DFT results

Formula & Symmetry & Case & Method & Energy of formation [eV/atom] \\
\hline
Mn31MoN32 & I4/mmm & - & r2SCAN & -0.57 \\
AlGeSb & P-3m1 & - & r2SCAN+rVV10 & 0.00 \\
CeBr2 & #194 & - & r2SCAN+rVV10 & -1.97 \\
Ti2GaGe2Si & #51 & ISPIN = 1 & r2SCAN & -0.46 \\
Zn2GeSe4 & #121 & - & HSE06+D3 & -0.60 \\
NaMnAs & #129 & - & r2SCAN & -0.69 \\
Pd20CuAu15 & C2/m & no spin & r2SCAN & -0.06 \\
Ti4C3 & #12 & - & r2SCAN+rVV10 & -0.85 \\